InSb2Se4Br (space group C2/m) | r²SCAN+rVV10 shifted to the HSE06 gap | 589 nm refractive index for polarization 3° off the c-axis: 3.67 | refractive index (589 nm, nearly ⊥ bc plane): 4.65 | real part of the refractive index for E ∥ b at 589 nm: 5.11